{"compound": "CsBiCdBr6", "space_group": "P312", "method": "r²SCAN+rVV10", "theoretical smallest direct gap [eV]": 3.92, "theoretical band gap in the presence of spin-orbit coupling [eV]": 2.79}
{"compound": "Cs₂AuI₄", "space_group": "P4/mmm", "method": "DFT-HSE06", "theoretical smallest direct gap [eV]": 1.04, "theoretical band gap in the presence of spin-orbit coupling [eV]": 0.90}
{"compound": "Na₂PtIr₂S₆", "space_group": "C2/m", "method": "DFT-HSE06", "theoretical smallest direct gap [eV]": 1.97, "theoretical band gap in the presence of spin-orbit coupling [eV]": 1.85, "theoretical minimum vertical band gap in the presence of SOC [eV]": 1.93}
{"compound": "Na₂HgI₄", "space_group": "Fd3̄m", "method": "DFT-HSE06", "theoretical smallest direct gap [eV]": 2.24, "theoretical band gap in the presence of spin-orbit coupling [eV]": 1.91, "theoretical minimum vertical band gap in the presence of SOC [eV]": 1.91}
{"compound": "Cs₃Li₂UCl₉", "space_group": "P3̄m1", "method": "DFT-HSE06", "theoretical smallest direct gap [eV]": 3.30}
{"compound": "GaNb₂F₁₁", "space_group": "Ibam", "method": "DFT-HSE06", "theoretical smallest direct gap [eV]": 3.79, "theoretical band gap in the presence of spin-orbit coupling [eV]": 3.74}
{"compound": "PaNpO₆", "space_group": "I4/mmm", "method": "DFT-HSE06", "theoretical smallest direct gap [eV]": 2.69, "theoretical band gap in the presence of spin-orbit coupling [eV]": 2.09, "theoretical minimum vertical band gap in the presence of SOC [eV]": 2.09}
{"compound": "CuScW2O8", "space_group": "P-1", "method": "DFT-HSE06", "theoretical smallest direct gap [eV]": 2.28, "theoretical band gap in the presence of spin-orbit coupling [eV]": 2.08, "theoretical minimum vertical band gap in the presence of SOC [eV]": 2.26}
{"compound": "NH4CsCl2", "space_group": "I41/amd", "method": "DFT-r2SCAN", "theoretical smallest direct gap [eV]": 5.07}
{"compound": "C₁₂H₄O₂S₅", "space_group": "P1̄", "method": "DFT-HSE06", "theoretical smallest direct gap [eV]": 1.93, "theoretical band gap in the presence of spin-orbit coupling [eV]": 1.93}
{"compound": "Ca6Co3FeO12", "space_group": "C2", "method": "DFT-HSE06", "theoretical smallest direct gap [eV]": 2.63}
{"compound": "KBa₂UO₅", "space_group": "Immm", "method": "DFT-HSE06", "theoretical smallest direct gap [eV]": 3.41}
{"compound": "Ga₂GeSe", "space_group": "I4̄2d", "method": "DFT-r2SCAN", "theoretical smallest direct gap [eV]": 0.84}
{"compound": "K2C5O9N8", "space_group": "P-1", "method": "DFT-HSE06", "theoretical smallest direct gap [eV]": 3.64, "theoretical band gap in the presence of spin-orbit coupling [eV]": 3.60}
{"compound": "C₁₄H₈N₆S₂", "space_group": "P1̄", "method": "r²SCAN+rVV10", "theoretical smallest direct gap [eV]": 2.82}
{"compound": "CdFeCr₄S₈", "space_group": "F4̄3m", "method": "DFT-r2SCAN", "theoretical smallest direct gap [eV]": 0.49}